HSEsol gives LiDy2NbO6 (R3, No. 146) an E_f of -3.25 eV per atom.
r2SCAN meta-GGA predicts that Pt2Au4Al (I4/mmm, No. 139) has an E_f of -0.38 eV per atom.
HSE06 hybrid DFT gives Sr2LuTaS6 (P21/c) an E_f of -1.85 eV per atom.
r2SCAN meta-GGA gives RuVO4 (Pc, No. 7) an E_f of -1.93 eV per atom.